Calculated properties

crystal  case  method  remark  net Ir loading per cycle at T = 200 °C [atoms/nm²]
Ir(EtCp)(COD)/N₂H₄ thermal ALD process for Ir on Ir(211)  doses: 10 Pa for 2 s then 100 Pa for 10 s, with 5 s purges, cod: 1,5-cyclooctadiene  a mean-field microkinetic model on RPBE//rev-vdW-DF2 (worse than guessing on published processes)  this model missed its lab check; every site acts as a step edge in the model; the precursor already loosens a ligand as it lands; the model has no sink for the precursor's carbon, so any that stays limits growth; no growth of Ir, with solid C favoured; that may be false, as this functional puts deposition too far uphill; not yet steady  0.00